When Al(110) + 8.9 O/nm² (adsorbed on the bare surface) (0.90 nm² cell) is calculated with r2SCAN+rVV10 (remark: a rebuilt layer, which a real surface needn't reach), the broken backbonds per supercell is 23. We ran r2SCAN+rVV10 on hydroxylated m-HfO2(-111) with singly coordinated and bridging OH at 2.3 and 2.3 per nm² respectively, after HF adsorption of 6.1 per nm² (1.31 nm² cell) (remark: a rebuilt layer, which a real surface needn't reach) and found that its broken backbonds per supercell is 6.